According to PBEsol, Pb substituting for Na (Pb$_\text{Na}$) in ThNa$_{2}$Rb$_{2}$O$_{4}$ in #12 (1 in 6) has a substitution energy of 1.33 eV.

At the HSE06 level, Zn substituting for Cd (Zn$_\text{Cd}$) in CdAg$_{2}$SiS$_{4}$ in #31 (1 in 4) (remark: doubtful: it includes the strain energy of another functional's geometry) shows a substitution energy of -0.17 eV.

At the HSE06 level, Cd substituting for Ga in Ba2Pt5Ga4 in Fmmm (1 in 12) shows a substitution energy of 0.86 eV.

According to HSE06, Ge substituting for Nb in A15 Nb3Pt in Pm-3n (1 in 24) has a substitution energy of -0.21 eV.

At the r2SCAN+SOC level, As substituting for Ge (next to 4 Pt) in Ti4Pt3NiGe4 in Amm2 (1 in 8) shows a substitution energy of 0.56 eV.

At the PBEsol level, S substituting for P (S$_\text{P}$) in Ta$_{3}$AsP$_{2}$ in #187 (1 in 8) shows a substitution energy of -0.21 eV.

According to HSE06, Br substituting for O (Br$_\text{O}$) in Zr$_{3}$O in #182 (1 in 6) has a substitution energy of 5.81 eV.

According to r2SCAN, Se substituting for Te (Se$_\text{Te}$) in AlCsTe$_{2}$ in #15 (1 in 24) has a substitution energy of -0.69 eV.

According to SevenNet-l3i5 (machine-learned potential), Cl substituting for O (Cl$_\text{O}$) (site 3 of 3) in LaO$_{2}$ in #2 (1 in 18) has a substitution energy of -0.54 eV.

At the HSE06 level, Sr substituting for Ca (Sr$_\text{Ca}$) in brownmillerite dicalcium aluminate (1 in 8) (remark: doubtful: it includes the strain energy of another functional's geometry) shows a substitution energy of 0.54 eV.

According to PBEsol, Mn substituting for Cr (Mn$_\text{Cr}$) in CrMo$_{3}$ in #223 (1 in 8) has a substitution energy of -0.17 eV.

According to TM, Sb substituting for Ca (Sb$_\text{Ca}$) in CaRbH$_{2}$F in #123 (1 in 6) (remark: doubtful: it includes the strain energy of another functional's geometry) has a substitution energy of 4.55 eV.

At the HSE06 level, Zn substituting for Ge (Zn$_\text{Ge}$) in ZrNi$_{2}$Ge$_{2}$ in #139 (1 in 10) shows a substitution energy of 1.27 eV.

According to rVV10, In substituting for Mo (In$_\text{Mo}$) (site 2 of 2) in Mo$_{2}$WZrS$_{8}$ in #156 (1 in 8) has a substitution energy of 4.47 eV.

According to HSE06, Se substituting for O (Se$_\text{O}$) (site 2 of 2) in ZnNaSO$_{4}$F in #15 (1 in 16) has a substitution energy of 3.37 eV.

According to r2SCAN+SOC, Cu substituting for Au (Cu$_\text{Au}$) in Ag$_{3}$Au in #139 (1 in 8) (remark: doubtful: it includes the strain energy of another functional's geometry) has a substitution energy of 0.63 eV.

At the HSE06 level, C substituting for N (C$_\text{N}$) (next to 3 Ta and 3 V) in VNbTa$_{2}$N$_{4}$ in #187 (1 in 16) (remark: doubtful: it includes the strain energy of another functional's geometry) shows a substitution energy of 1.63 eV.

At the rVV10 level, Sb substituting for Se (Sb$_\text{Se}$) (3-fold site) in ZrIn$_{2}$Se$_{3}$ in #11 (1 in 12) shows a substitution energy of 1.91 eV.

At the LDA level, Br substituting for Te (Br$_\text{Te}$) in PbTe$_{2}$ in #140 (1 in 16) (remark: doubtful: it includes the strain energy of another functional's geometry) shows a substitution energy of -0.96 eV.

According to r2SCAN, P substituting for Bi (P$_\text{Bi}$) in tetragonal scheelite bismuth vanadate (1 in 4) has a substitution energy of 0.77 eV.

According to PBEsol+D3(BJ), Si substituting for Sb (Si$_\text{Sb}$) in K$_{4}$Cu$_{2}$SbBi in #38 (1 in 4) (remark: doubtful: it includes the strain energy of another functional's geometry) has a substitution energy of 1.75 eV.

At the PBEsol level, Cr substituting for Ge in Mn2CoGe in F-43m (1 in 8) (remark: doubtful) shows a substitution energy of 0.83 eV.

At the r2SCAN level, P substituting for Ge (P$_\text{Ge}$) in PdGeS in #29 (1 in 8) shows a substitution energy of 0.26 eV.

According to HSE06, Sn substituting for Se (Sn$_\text{Se}$) (next to 1 Ti and 2 Zr) in ordered Zr$_{0.5}$Ti$_{0.5}$Se$_{2}$ in #10 (1 in 16) (remark: doubtful: it includes the strain energy of another functional's geometry) has a substitution energy of 3.02 eV.

At the optB88-vdW level, Pb substituting for As (site 2 of 3) in Ca2Pt3CuAs4 in C222 (1 in 12) (remark: doubtful: it includes the strain energy of another functional's geometry) shows a substitution energy of 1.03 eV.

At the HSE06 level, F substituting for N (F$_\text{N}$) in indium nitride (InN) in #216 (1 in 16) (remark: doubtful: it includes the strain energy of another functional's geometry) shows a substitution energy of -1.67 eV.

At the PBEsol level, Cl substituting for As (Cl$_\text{As}$) in wurtzite gallium arsenide (1 in 24) (remark: doubtful) shows a substitution energy of 1.28 eV.

According to rVV10, I substituting for Se (I$_\text{Se}$) (site 2 of 4) in Ga$_{3}$In$_{5}$Se$_{4}$S$_{4}$ in #1 (1 in 8) (remark: doubtful) has a substitution energy of 0.75 eV.

According to mBEEF, Al substituting for Sn in Mg2SnZnO4 in Pm (1 in 4) (remark: doubtful: it includes the strain energy of another functional's geometry) has a substitution energy of -3.78 eV.

According to PBEsol, S substituting for I (S$_\text{I}$) (site 1 of 2) in Pb$_{2}$KRbI$_{6}$ in #146 (1 in 18) has a substitution energy of 1.94 eV.

At the vdW-DF3-opt2 level, W substituting for Ta (W$_\text{Ta}$) (next to 3 Mo and 11 Ta) in MoTa$_{6}$ in #166 (1 in 24) (remark: doubtful: it includes the strain energy of another functional's geometry) shows a substitution energy of -0.02 eV.

At the PET-OMAD-S (machine-learned potential) level, In substituting for Ti (In$_\text{Ti}$) in L12 titanium trialuminide (1 in 8) shows a substitution energy of 2.50 eV.